{"compound": "Pt at the Σ13 (431)[1̄11] symmetric tilt grain boundary in bcc Mo", "system": "one solute atom per 1.01 nm²", "method": "PBEsol", "remark": "the same calculation in r2SCAN missed its lab check", "segregation energy at the preferred site with respect to the substitutional position in bulk Mo (negative = exothermic) [eV]": -0.96}
{"compound": "Rh at the coincidence interface of Mo(001) with TiN(001)", "system": "substituting on the most open Mo site, one solute atom per 0.79 nm², matched at 8:9 surface cells, rotated by 45°, TiN strained by -0.7% and -0.7%", "method": "r2SCAN", "remark": "not checked against measurements; an idealized interface, with no sites tried inside the TiN", "segregation energy from substitutional solution in bulk molybdenum (negative when the solute is bound) [eV]": -0.22}